Simulation summary

compound, system, method, remark, initial-state O 1s binding energy relative to the average for oxygen in the defect-free film [eV], initial-state O 1s core-level binding energy shift relative to the same atom in the defect-free structure [eV]
amorphous InGaZnO4 of low density (5.53 g/cm³), "O atom (bonded to 2 In and 1 Ga; 3.90 Å from the defect) at interstitial H (charge -1; as a hydroxyl; nearest metals In at 2.5 Å, In at 2.7 Å, Zn at 2.7 Å, In at 2.7 Å and In at 2.9 Å)", r2SCAN, "not checked against measurements; a learned potential made the glass; metals trap two of the electrons, and in HSE06 such forms are almost never as stable as charge +1; includes a lasting rearrangement of the glass; without the cell's charged background, about 0.2 eV higher per unit of positive charge; with the core hole its sign may differ", -0.48, -0.45
amorphous In-Ga-Zn-O (In:Ga:Zn = 4:1:1), "O atom (bonded to 2 In and 2 Zn; 2.65 Å from the defect) at an O vacancy holding two H (charge +2; as one H on metal and a hydroxyl; the missing O was bonded to 3 In and 1 Zn; nearest metals Zn at 1.9 Å, In at 2.1 Å, In at 2.2 Å, In at 2.4 Å and In at 3.6 Å)", r2SCAN, "not checked against measurements; a learned potential made the glass; without the cell's charged background, about 0.2 eV higher per unit of positive charge; with the core hole its sign may differ", -0.49, -0.05
amorphous In-Ga-Zn oxide (In:Ga:Zn = 2:1:2), "O atom (bonded to 3 In and 1 Ga; 3.66 Å from the defect) at an O vacancy holding two H (charge +2; as one H on metal and a hydroxyl; the missing O was bonded to 2 In, 1 Ga and 1 Zn; nearest metals Zn at 1.9 Å, In at 2.2 Å, Ga at 2.4 Å, In at 2.6 Å and Zn at 3.2 Å)", r2SCAN, "not checked against measurements; a learned potential made the glass; without the cell's charged background, about 0.2 eV higher per unit of positive charge; with the core hole its sign may differ", 0.18, 0.00
amorphous In-Ga-Zn-O (In:Ga:Zn = 1:2:1), "O atom (bonded to 1 In and 2 Ga; 3.26 Å from the defect) at an O vacancy (charge 0; the missing O was bonded to 1 In, 2 Ga and 1 Zn; nearest metals Ga at 1.6 Å, In at 1.6 Å, Zn at 1.9 Å, Ga at 3.2 Å and Ga at 3.2 Å)", r2SCAN, not checked against measurements; a learned potential made the glass; includes a lasting rearrangement of the glass; with the core hole its sign may differ, 0.36, 0.03
amorphous oxide of In and Zn in the atomic ratio 1:3, "O atom (bonded to 4 Zn; 3.55 Å from the defect) at an O vacancy (charge +2; the missing O was bonded to 2 In and 2 Zn; nearest metals In at 2.2 Å, Zn at 2.5 Å, Zn at 2.5 Å, In at 2.7 Å and In at 3.2 Å)", r2SCAN, "not checked against measurements; a learned potential made the glass; without the cell's charged background, about 0.2 eV higher per unit of positive charge; with the core hole its sign may differ", -0.09, -0.02
non-crystalline Ga₂O₃, "O atom (bonded to 4 Ga; to 3 Ga without the defect; 2.99 Å from the defect) at an O vacancy (charge 0; the missing O was bonded to 2 Ga; nearest metals Ga at 1.3 Å, Ga at 1.6 Å, Ga at 3.0 Å, Ga at 3.5 Å and Ga at 3.7 Å)", r2SCAN, not checked against measurements; a learned potential made the glass; includes a lasting rearrangement of the glass; with the core hole its sign may differ, 0.31, 0.21
amorphous In-Ga-Zn-O (In:Ga:Zn = 2:2:1), "O atom (bonded to 1 In and 2 Ga; 3.14 Å from the defect) at interstitial H (charge -1; as H on metal; nearest metals In at 1.7 Å, In at 3.1 Å, In at 3.2 Å, Ga at 3.4 Å and Ga at 3.5 Å)", r2SCAN, "not checked against measurements; a learned potential made the glass; usually not the lowest form at this charge; includes a lasting rearrangement of the glass; without the cell's charged background, about 0.2 eV higher per unit of positive charge; with the core hole its sign may differ", 0.33, -0.21
amorphous In-Ga-Zn-O (In:Ga:Zn = 5:1:6), "O atom (bonded to 4 Zn; 1.83 Å from the defect) at an O vacancy (charge +2; the missing O was bonded to 1 In and 3 Zn; nearest metals Zn at 1.8 Å, Zn at 2.4 Å, Zn at 2.5 Å, Zn at 2.9 Å and In at 3.2 Å)", r2SCAN, "not checked against measurements; a learned potential made the glass; without the cell's charged background, about 0.2 eV higher per unit of positive charge; with the core hole its sign may differ", 0.62, 0.57